Computed values

* In2Al3P2Sb3 (space group R3m), same cell size and shape as In2Al3As2Sb3: PET-OMat-S (machine-learned potential) (remark: without LO-TO splitting) top optical phonon 392 cm-1